First-principles data

When a Si atom (in a molecule with no bond to the surface; bonded to N and 3 C) of intact adsorbed SiMe3(NEt2) on amorphous SiO2 with 4.1 OH per nm² (coverage 0.69 per nm²) is calculated with PBEsol ΔSCF on r²SCAN+rVV10 geometries (remark: its lab check passed, but had no case like this; one small patch, and a learned potential made the glass; the surface is metastable, as it has a lower form; at best metastable, as a reacted form is lower), the Si 2p3/2 XPS binding energy referred to the vacuum level of the surface before adsorption and calibrated to a single measured peak is 106.02 eV and the Si 2p3/2 relative binding energy (substrate line set to zero) is -2.57 eV. When an In atom (bonded to 5 O; 3.79 Å from the defect) at interstitial H (charge -1; as a hydroxyl; nearest metals In at 2.6 Å, In at 2.6 Å, Ga at 2.7 Å, Ga at 2.8 Å and In at 2.8 Å) in InGaZnO4 in a low-density amorphous state at 5.24 g/cm³ is calculated with LAK on r²SCAN geometries (remark: such values missed their lab check, which had only other elements; a learned potential made the glass; metals trap two of the electrons, and in HSE06 such forms are almost never as stable as charge +1), the ¹¹⁵In NQCC (C_Q) is 218 MHz.